According to r2SCAN+rVV10, the band of the antisymmetric Si-H stretch of SiH2 bonded to two Ge (one mode per cell) at the reacting site after the step SiH2(g) → SiH2* (at the two atoms of one dimer (bare Ge and bare Ge)) on silicon (001) (clean, 2x1 reconstruction) (2.4 nm² cell) (remark: the product may have lower forms) has an ω_harm of 2236 cm⁻¹, a Morse estimate of the anharmonic vibrational wave number of 2158 cm⁻¹ and a vibrational wavenumber in the harmonic approximation with hydrogen exchanged for deuterium of 1619 cm⁻¹.